According to r2SCAN meta-GGA, MnNiAs2 [P-3m1] has a signed spin polarisation of the current (majority +, minority −) of 0.0 %, a lowest plasma frequency ωp along any direction of 4.32 eV, a ħω_p (largest principal component) of 4.73 eV, an electron mean free path–resistivity product λρ_0 of 12.6 10⁻¹⁶ Ω m², a ρλ along the best axis of 12.1 10⁻¹⁶ Ω m² and a resistivity scaling figure of merit ρ0 × λ (worst axis) of 13.5 10⁻¹⁶ Ω m².